Calculated properties

crystal & case & functional & remark & result \\
\hline
a-MoO$_{3}$ surface (4.1 OH nm⁻²) representing the native oxide of molybdenum & dicarbonyl(methylcyclopentadienyl)(nitrosyl)molybdenum adsorbed, 1.46 nm² cell & r²SCAN+rVV10 & one patch of a glass that a learned potential made & shortest distance from the molecule's O to the surface's H 1.74 Å; net QTAIM (Bader) charge of the adsorbed species 0.10 e \\
W native oxide, modeled as a-WO$_{3}$ with 4.1 OH/nm² & MoO2Cl2 adsorbed on a full inhibitor layer of butylphosphonic acid (bound by BuPO3H2 + OH* → PC4H10O3* + H2O; 1.4 per nm²), less one molecule per cell,, 1.46 nm² cell & r²SCAN+rVV10 & one patch of a glass that a learned potential made & shortest distance from the molecule's O to the surface's H 1.75 Å; d(O_mol···H_inh), shortest 1.74 Å; shortest distance from the molecule's Mo to the surface's O 2.21 Å; vertical distance of the precursor's Mo above the undisturbed layer's highest heavy atom -0.7 Å; net QTAIM (Bader) charge of the adsorbed species -0.05 e \\
alpha-cristobalite SiO$_{2}$(101) with 4.9 surface hydroxyls per nm² present as single silanols & Mo(CO)6 adsorbed, 1.63 nm² cell & r²SCAN+rVV10 & - & shortest distance from the molecule's O to the surface's H 2.53 Å; net QTAIM (Bader) charge of the adsorbed species -0.01 e \\